{"formula": "trigonal BaMg2AsBi", "sg": "P3m1", "xc": "HSE06 hybrid DFT", "computed electronic band gap [eV]": 1.1}
{"formula": "Hf3S3Se2Te", "sg": "Cm", "xc": "TM", "remark": "doubtful: the gap is so narrow that the bands may be crossed or inverted", "computed electronic band gap [eV]": 0.1}
{"formula": "orthorhombic Al4P3Sb", "sg": "Amm2", "case": "uniaxial [100] strain of -3.6%", "xc": "LAK", "computed electronic band gap [eV]": 0.5}
{"formula": "monoclinic Cd2PbO4", "sg": "C2/m", "xc": "HISS+SOC", "computed electronic band gap [eV]": 2.0, "experimental value": "Cd2PbO4 (amorphous): optical gap 1.8 eV"}
{"formula": "orthorhombic VNiSi", "sg": "Imma", "xc": "HSE06 hybrid DFT", "computed electronic band gap [eV]": 0.0}
{"formula": "monoclinic Sc2InAlN4", "sg": "Pm", "xc": "PBE0", "computed electronic band gap [eV]": 3.7}
{"formula": "VNiC", "sg": "P-62m", "case": "on the lattice of TiNiC", "xc": "LDA (VWN)", "computed electronic band gap [eV]": 0.0}
{"formula": "ScRhH6", "sg": "R-3m", "xc": "PBEsol+SOC", "computed electronic band gap [eV]": 0.0}
{"formula": "trigonal Rb3ClBr2", "sg": "P-3m1", "case": "under an applied pressure of 0.5 GPa", "xc": "v2-sregTM", "computed electronic band gap [eV]": 4.5}
{"formula": "trigonal MgCa2F6", "sg": "P-31m", "case": "uniaxial [0001] strain of +3%", "xc": "DFT (PBEsol)", "computed electronic band gap [eV]": 6.8}
{"formula": "rhombohedral MgB2GeO6", "sg": "R-3", "xc": "evGW0@r²SCAN", "computed electronic band gap [eV]": 7.9}
{"formula": "SnGeTe2", "sg": "Pm", "xc": "M06-SX", "computed electronic band gap [eV]": 0.0}
{"formula": "monoclinic Hf3TiO8", "sg": "C2/m", "case": "-0.8% isotropic strain within the (001) plane", "xc": "RS-DDH", "computed electronic band gap [eV]": 4.6}
{"formula": "rhombohedral CsMgN3O6", "sg": "R3", "xc": "r2SCAN meta-GGA", "computed electronic band gap [eV]": 3.2}
{"formula": "monoclinic W2Ta2C3", "sg": "C2/m", "xc": "HSE06 hybrid DFT", "computed electronic band gap [eV]": 0.0}
{"formula": "Rb2KInBr4", "sg": "P2/m", "case": "-1% uniaxial strain along [001]", "xc": "HSE06 hybrid DFT", "computed electronic band gap [eV]": 3.9}
{"formula": "InGa2Al2N5", "sg": "Cm", "xc": "GW (G0W0 from HSE06)", "computed electronic band gap [eV]": 3.2}
{"formula": "cubic MoGe", "sg": "Pm-3m", "case": "fixed MoSi cell", "xc": "HSEsol", "computed electronic band gap [eV]": 0.0}
{"formula": "trigonal In5AlSb6", "sg": "P3m1", "xc": "HISS", "computed electronic band gap [eV]": 1.0}
{"formula": "hexagonal AuCuIn2O4", "sg": "P-6m2", "case": "under an applied pressure of 4 GPa", "xc": "r2SCAN meta-GGA", "computed electronic band gap [eV]": 0.5}
{"formula": "orthorhombic ThTeF2", "sg": "Pmmn", "case": "uniaxial [001] strain of -0.8%", "xc": "HSE06 hybrid DFT", "computed electronic band gap [eV]": 2.1}
{"formula": "trigonal BaRuAsO6", "sg": "P312", "xc": "PBEsol+U", "remark": "not the ground state", "computed electronic band gap [eV]": 0.0}
{"formula": "monoclinic Mg2Zn3S3Se2", "sg": "Cm", "xc": "HSE06 hybrid DFT", "computed electronic band gap [eV]": 3.2}
{"formula": "V6PtNi", "sg": "Pm-3", "xc": "r2SCAN meta-GGA", "computed electronic band gap [eV]": 0.0}